DFT results

## a-InGaZnO4 (cooling rate 270 K/ps), O atom (neighbours Zn at 1.92 Å (which has 4 O), Zn at 1.95 Å (4 O), Zn at 1.99 Å (4 O), Zn at 2.03 Å (4 O); 3.13 Å from the defect) at an O vacancy (charge +2; the missing O was bonded to 2 In and 2 Zn; nearest metals In at 2.2 Å, In at 2.4 Å, Zn at 2.7 Å, Zn at 2.9 Å and Zn at 3.1 Å), 1 eV broadening, energy scale calibrated to ZnO's measured peak
LAK with a full core hole on r²SCAN geometries results
remark: such values missed their lab check; a learned potential made the glass
leading-edge position of the O K-edge XAS at σ_abs = 0.25 Mb: 532.42 eV
E_centroid (O K-edge XAS, 528–548 eV): 538.49 eV
position of the 1st of 2 absorption peaks at the O K edge: 534.7 eV
hν at the 2nd of 2 O K-edge absorption maxima: 541.0 eV

## amorphous In-Zn oxide (In:Zn = 1:3), O atom (neighbours Zn at 1.88 Å (which has 4 O), Zn at 1.91 Å (4 O), Zn at 1.96 Å (4 O)), defect-free, quenched sample 1, 1 eV broadening, energy scale calibrated to ZnO's measured peak
r²SCAN with a full core hole results
remark: such values missed their lab check; a learned potential made the glass
leading-edge position of the O K-edge XAS at σ_abs = 0.25 Mb: 531.60 eV
E_centroid (O K-edge XAS, 528–548 eV): 538.74 eV
position of the 1st of 2 absorption peaks at the O K edge: 533.9 eV
hν at the 2nd of 2 O K-edge absorption maxima: 537.1 eV

## non-crystalline In–Ga–Zn oxide with [In]:[Ga]:[Zn] = 2:1:1, O atom (of a hydroxyl; neighbours Ga at 1.89 Å (which has 4 O), Zn at 2.04 Å (5 O); H at 1.005 Å; 1.0 Å from the defect) at interstitial H (charge +1; as a hydroxyl; nearest metals Zn at 2.3 Å, Ga at 2.4 Å, Zn at 2.9 Å, Zn at 3.0 Å and In at 3.0 Å), 1 eV broadening, energy scale calibrated to ZnO's measured peak
LAK with a full core hole on r²SCAN geometries results
remark: such values missed their lab check; a learned potential made the glass; the structure isn't a minimum in HSE06
leading-edge position of the O K-edge XAS at σ_abs = 0.25 Mb: 533.50 eV
E_centroid (O K-edge XAS, 528–548 eV): 539.65 eV
position of the 1st of 4 absorption peaks at the O K edge: 535.5 eV
hν at the 2nd of 4 O K-edge absorption maxima: 538.4 eV
O K-edge XAS peak energy E_peak (3rd of 4): 539.9 eV
photon energy of the 4th of 4 absorption maxima at the oxygen K edge: 546.5 eV

## amorphous In-Ga-Zn oxide (In:Ga:Zn = 2:1:2), O atom (neighbours Zn at 1.96 Å (which has 4 O), Zn at 2.06 Å (5 O), In at 2.11 Å (4 O), In at 2.17 Å (6 O)), defect-free, quenched sample 1, 1 eV broadening, energy scale calibrated to ZnO's measured peak
r²SCAN with a full core hole results
remark: such values missed their lab check; a learned potential made the glass
leading-edge position of the O K-edge XAS at σ_abs = 0.25 Mb: 532.15 eV
E_centroid (O K-edge XAS, 528–548 eV): 538.09 eV
position of the 1st of 2 absorption peaks at the O K edge: 535.1 eV
hν at the 2nd of 2 O K-edge absorption maxima: 540.1 eV

## amorphous In-Ga-Zn oxide (In:Ga:Zn = 3:1:1), O atom (neighbours In at 2.13 Å (which has 6 O), Ga at 2.13 Å (5 O), In at 2.16 Å (6 O), In at 2.17 Å (6 O)), defect-free, quenched sample 1, 1 eV broadening, energy scale calibrated to ZnO's measured peak
LAK with a full core hole on r²SCAN geometries results
remark: such values missed their lab check; a learned potential made the glass
leading-edge position of the O K-edge XAS at σ_abs = 0.25 Mb: 531.74 eV
E_centroid (O K-edge XAS, 528–548 eV): 538.35 eV
position of the 1st of 3 absorption peaks at the O K edge: 533.8 eV
hν at the 2nd of 3 O K-edge absorption maxima: 538.8 eV
O K-edge XAS peak energy E_peak (3rd of 3): 540.6 eV

## a-In2O3, O atom (neighbours In at 2.04 Å (which has 5 O), In at 2.07 Å (5 O), In at 2.16 Å (5 O); 2.89 Å from the defect) at an O vacancy (charge 0; the missing O was bonded to 4 In; nearest metals In at 1.6 Å, In at 2.1 Å, In at 2.1 Å and In at 2.7 Å), 1 eV broadening, energy scale calibrated to ZnO's measured peak
r²SCAN with a full core hole results
remark: such values missed their lab check; a learned potential made the glass; it may ionize in a larger cell
leading-edge position of the O K-edge XAS at σ_abs = 0.25 Mb: 531.04 eV
E_centroid (O K-edge XAS, 528–548 eV): 538.26 eV
position of the 1st of 3 absorption peaks at the O K edge: 532.9 eV
hν at the 2nd of 3 O K-edge absorption maxima: 537.2 eV
O K-edge XAS peak energy E_peak (3rd of 3): 544.1 eV

## non-crystalline In–Ga–Zn oxide with [In]:[Ga]:[Zn] = 4:1:1, O atom (neighbours Zn at 2.05 Å (which has 4 O), Ga at 2.05 Å (5 O), In at 2.17 Å (5 O), In at 2.23 Å (5 O)), defect-free, quenched sample 4, 1 eV broadening, energy scale calibrated to ZnO's measured peak
LAK with a full core hole on r²SCAN geometries results
remark: such values missed their lab check; a learned potential made the glass
leading-edge position of the O K-edge XAS at σ_abs = 0.25 Mb: 531.46 eV
E_centroid (O K-edge XAS, 528–548 eV): 538.25 eV
position of the 1st of 3 absorption peaks at the O K edge: 534.1 eV
hν at the 2nd of 3 O K-edge absorption maxima: 538.0 eV
O K-edge XAS peak energy E_peak (3rd of 3): 542.3 eV

## amorphous In-Ga-Zn oxide (In:Ga:Zn = 1:1:2), O atom (of a hydroxyl; neighbours Zn at 1.98 Å (which has 4 O), In at 2.19 Å (5 O), In at 2.53 Å (6 O); H at 0.970 Å; 0.97 Å from the defect) at interstitial H (charge +1; as a hydroxyl; nearest metals Zn at 2.3 Å, In at 2.6 Å, In at 2.8 Å, Ga at 2.8 Å and Zn at 3.3 Å), 1 eV broadening, energy scale calibrated to ZnO's measured peak
LAK with a full core hole on r²SCAN geometries results
remark: such values missed their lab check; a learned potential made the glass
leading-edge position of the O K-edge XAS at σ_abs = 0.25 Mb: 533.41 eV
E_centroid (O K-edge XAS, 528–548 eV): 539.12 eV
position of the 1st of 3 absorption peaks at the O K edge: 535.4 eV
hν at the 2nd of 3 O K-edge absorption maxima: 538.7 eV
O K-edge XAS peak energy E_peak (3rd of 3): 544.3 eV